When Pb substituting for In in hexagonal Sc3In [P63/mmc] (25% Pb) is calculated with r2SCAN (remark: doubtful), the electronic DOS in a window of about ±0.4 eV centered on the Fermi energy is 1.346 states/eV per atom.

When Co2CuLiO8 [Immm, no. 71] is calculated with PBE, the electronic DOS in a window of about ±0.4 eV centered on the Fermi energy is 0.636 states/eV per atom, the near-EF spin polarization is -33.86 % and the max. atomic spin moment ms is 0.901 μB.

We ran LDA on BaMg4Si3 [P4/mmm, no. 123] and found that its electronic DOS in a window of about ±0.4 eV centered on the Fermi energy is 0.191 states/eV per atom.

We ran PBE on the neutral molybdenum vacancy in C2CrMo [P-3m1, no. 164] (supercell of 36 atoms) and found that its electronic DOS in a window of about ±0.4 eV centered on the Fermi energy is 0.541 states/eV per atom.